At the HSE06 level, a neutral H_i center in La2PtSi2 [C2/m] (supercell of 30 atoms) (remark: doubtful: the average over energy may be far from the value at the Fermi level itself, and can even change the other way) shows a density of states within about 0.4 eV of the Fermi level of 0.415 states/eV per atom.
At the HSE06 level, K4Ba4Hg4Bi3Sb [P-43m] shows a volume of 37.3 Å³/atom.
At the r²SCAN+SOC level, a Sn_Sb center in Ba2NiSbO6 [Fm-3m] (1 in every 4 substituted) shows a substitution energy of 0.30 eV.
According to r²SCAN+SOC, the (10-10) surface of Y3Ag2Al [P-3m1] (8.7 Å film) has a density of states within about 0.2 eV of the Fermi level of 0.737 states/eV per atom.
According to PBEsol+DMFT, a neutral S_Se center (site 7 of 7) in V2Pt2SSe7 [Pm] (supercell of 24 atoms) has a largest lasting moment of a d shell in the paramagnet of 1.348 μB and a largest instantaneous moment of a d shell of 2.099 μB.
According to PBEsol, a Mn_Pt center in PtTe [P6_3/mmc] (1 in every 16 substituted) has a density of states within about 0.4 eV of the Fermi level of 0.539 states/eV per atom, a spin polarisation near the Fermi level of -2.22 %, a net spin moment of the cell of 3.902 μB and a largest spin moment on one atom of 3.575 μB.
At the HSE06 level, the (010) surface plane of FeNb2O6 [C2/m] (5.6 Å thick layer) shows a net moment of 0.44 μB/atom.
At the HSE06 level, the (110) surface plane of K2HgTe2 [C2/m] (14.6 Å thick layer) (remark: doubtful: it includes the strain energy of another functional's geometry) shows a surface energy of 0.18 J/m2.
According to PET-MAD-S 1.6 (machine-learned potential), HfIr2In [I4/mmm] has an elastic constant C44 of 108.9 GPa, a Poisson's ratio (Hill average) of 0.286, a longitudinal speed of sound in a polycrystal of 4.529 km/s, a transverse speed of sound in a polycrystal of 2.480 km/s and an elastic Debye temperature of 321.1 K.
At the HSE03 level, HfZrTi3N5 [R3m] shows a density of states within about 0.4 eV of the Fermi level of 0.326 states/eV per atom.
At the HSE06 level, the (010) surface plane of CsAsH [C2/m] (11.3 Å thick layer) shows a calculated band gap of 0.90 eV.
At the r²SCAN+rVV10 level, NiO2 [P6_3mc] shows a calculated band gap of 1.29 eV.
According to PBEsol, TaNb2Co9 [R-3m] has a volume of 11.5 Å³/atom.
At the rVV10 level, a neutral V_Ti center (site 1 of 2) in ZnPbTi4N2 [P-6m2] (supercell of 32 atoms) shows a density of states within about 0.4 eV of the Fermi level of 0.657 states/eV per atom.
According to PBEsol, a Ta_Pt center in fluorite-type PtIn2 (1 in every 8 substituted) has a density of states within about 0.4 eV of the Fermi level of 0.461 states/eV per atom.
At the PBEsol level, the (101) surface plane of Sc3Ru2Co [P4/mmm] (11.9 Å thick layer) shows a density of states within about 0.2 eV of the Fermi level of 0.964 states/eV per atom.
According to r2SCAN, InGa5N5As [Cm] has a lattice constant a of 12.56 Å, a lattice constant b of 3.361 Å and a lattice constant c of 8.077 Å.
At the N12 level, the (100) surface plane of La2Rh2In3 [C2/m] (9.4 Å thick layer) shows a density of states within about 0.2 eV of the Fermi level of 0.802 states/eV per atom.
According to PBEsol, a neutral V_N center in RbAg3CdC6N6 [P312] (supercell of 34 atoms) has a mean outward shift of the defect site's first shell of neighbours of -0.234 Å and a largest shift of a host atom of 1.282 Å.
According to HSE06, the (10-10) surface of Ba2Pt3Zn6 [P-62m] (20.3 Å film) has a calculated band gap of 0.00 eV.
At the HSE12 level, the (100) surface plane of Zr4RhGa [I422] (16.6 Å thick layer) shows a density of states within about 0.2 eV of the Fermi level of 0.536 states/eV per atom.
At the r2SCAN level, the (11-20) surface plane of RhNiSi4 [R-3m] (5.8 Å thick layer) shows a density of states within about 0.2 eV of the Fermi level of 0.463 states/eV per atom.
According to PBEsol+D3(BJ), CuAl2AsSe2 [I-4m2] has a mean electron mass of 0.17 m_e.
At the PBEsol level, H substituting for O (next to 4 Ca) in Ca2Ta2O7 [Fd-3m] (1 in 28) (remark: doubtful: the moment doesn't fit the electron count, so bands are partly filled on this k-mesh) shows a net spin moment of the cell of 0.775 μB and a largest spin moment on one atom of 0.100 μB.